DFT results

compound  space group  method  result  measured
TmIr2Zn4  P42/mnm  DFT-r2SCAN  mass density 11.93 g/cm^3; energy above the convex hull of competing phases 56 meV/atom; density of states at the Fermi energy 0.45 per eV per atom  -
LiZn<sub>4</sub>As<sub>3</sub>  R-3m  DFT-PBE  mass density 5.24 g/cm^3; energy above the convex hull of competing phases 28 meV/atom; E<sub>coh</sub> 2.13 eV per atom  -
ordered W<sub>0.5</sub>Mo<sub>0.5</sub>F<sub>3</sub>  Pmna  r²SCAN+U  mass density 5.24 g/cm^3  -
Ag2HgI4  I-4  r²SCAN+rVV10  mass density 6.03 g/cm^3; energy above the convex hull of competing phases 5 meV/atom; E<sub>coh</sub> 2.13 eV per atom  density = 6.02 g/cm³